Calculated properties

| Formula | Case | Functional | Result |
|---|---|---|---|
| intermediate in aqueous HF₂⁻ etching of the Si-C bond of the organosilicate low-k model cluster Si(OH)₃-CH₃ | 4 further explicit waters, etchant at 1 mol/L, associative path; at this point: adduct | ωB97M-V/SMD//B3LYP-D4 | bond order (Wiberg) of the Si–C linkage to the departing fragment 0.76; net atomic charge of the silicon centre from intrinsic atomic orbitals 1.82 e; IAO partial charge of the leaving carbon atom -0.93 e; Wiberg bond order (WBO) of the new silicon–fluorine bond 0.45 |
| intermediate in the aqueous cleavage of the Si-C bond of Si(OH)F2-CH3 (a cluster model of a low-k organosilicate) by H3PO4 | 3 further explicit waters, etchant at 1 mol/L, associative path; at this point: adduct | ωB97M-V/SMD//B3LYP-D4 | bond order (Wiberg) of the Si–C linkage to the departing fragment 0.80; net atomic charge of the silicon centre from intrinsic atomic orbitals 1.88 e; IAO partial charge of the leaving carbon atom -0.93 e |
| the first transition state in the aqueous cleavage of the Si-C bond of Si(OH)F2-CH3 (a cluster model of a low-k organosilicate) by water (helped by NH3) | 3 further explicit waters, etchant at 1 mol/L, associative path; at this point: Si-O forms and H transfer | ωB97M-V/SMD//B3LYP-D4 | bond order (Wiberg) of the Si–C linkage to the departing fragment 0.79; net atomic charge of the silicon centre from intrinsic atomic orbitals 1.88 e; IAO partial charge of the leaving carbon atom -0.94 e; Wiberg bond order (WBO) of the forming silicon–oxygen bond 0.30 |
| first transition state in the aqueous cleavage of the Si-C bond of Si(OH)3-C2H5 (a cluster model of a low-k film, as made or after a plasma) by acid hydrolysis with H3O⁺ | 3 further explicit waters, etchant at 1 mol/L, dissociative path; at this point: Si-C breaks and H transfer | ωB97M-V/SMD//B3LYP-D4 | bond order (Wiberg) of the Si–C linkage to the departing fragment 0.43; net atomic charge of the silicon centre from intrinsic atomic orbitals 1.92 e; IAO partial charge of the leaving carbon atom -0.73 e |
| the second transition state in the aqueous cleavage of the Si-C bond of SiH-CH2 at a corner of the cage Si4(CH2)6, whose other corners bear H (a cluster model of SiC) by F⁻ | 3 further explicit waters, etchant at 1 mol/L, associative path; at this point: Si-C breaks and 2 H transfers | ωB97M-V/SMD//B3LYP-D4 | bond order (Wiberg) of the Si–C linkage to the departing fragment 0.12; net atomic charge of the silicon centre from intrinsic atomic orbitals 1.42 e; IAO partial charge of the leaving carbon atom -1.20 e |
| intermediate in the aqueous cleavage of the Si-C bond of Si(OH)F2-CH2SiH3 (a cluster model of SiC or SiCO) by H3PO4 | 3 further explicit waters, etchant at 1 mol/L, associative path; at this point: adduct | ωB97M-V/SMD//B3LYP-D4 | bond order (Wiberg) of the Si–C linkage to the departing fragment 0.77; net atomic charge of the silicon centre from intrinsic atomic orbitals 1.87 e; IAO partial charge of the leaving carbon atom -1.12 e |